| compound | case | theory | remark | result |
|---|---|---|---|---|
| cluster of 4 Fe atoms on the bare ZrN(100) surface | minimum-energy surface-parallel geometry | r2SCAN+rVV10 | its magnetic state differs between methods | shortest Fe-Fe distance in the cluster 2.46 angstrom; minimum distance to surface N atoms 2.02 angstrom; cluster charge by Bader (QTAIM) partitioning -0.29 e; cluster net spin magnetic moment from Hirshfeld analysis 13.2 μB; cluster adhesion energy referenced to the unrelaxed gas-phase cluster in its supported shape (positive means bound) 8.14 eV |
| 2-atom Fe cluster on TiN(111) capped by 1 ML F occupying the N sites of the following layer | most stable structure that is 3D or stands on the surface | r2SCAN+rVV10 | an idealized termination | shortest Fe-Fe distance in the cluster 2.10 angstrom; minimum distance to surface F atoms 2.24 angstrom; cluster charge by Bader (QTAIM) partitioning 0.61 e; cluster net spin magnetic moment from Hirshfeld analysis 6.6 μB; cluster adhesion energy referenced to the unrelaxed gas-phase cluster in its supported shape (positive means bound) 0.63 eV |
| Fe_4 cluster on 1L-MoTe2 | minimum-energy surface-parallel geometry | r2SCAN+rVV10 | the flat form isn't level | shortest Fe-Fe distance in the cluster 2.23 angstrom; minimum distance to surface Te atoms 2.50 angstrom; cluster charge by Bader (QTAIM) partitioning 0.74 e; cluster net spin magnetic moment from Hirshfeld analysis 12.0 μB; cluster adhesion energy referenced to the unrelaxed gas-phase cluster in its supported shape (positive means bound) 3.24 eV |